Within r²SCAN+rVV10, HF/α-cristobalite SiO2(101) with 4.9 Si–CH3 nm⁻² (associative (non-dissociative) adsorption at 0.61 nm⁻²) is found to have a shortest hydrogen bond (F-H···O, from the adsorbate's H to the acceptor) of 1.75 Å and a largest change in F-H bond length on adsorption of 0.021 Å.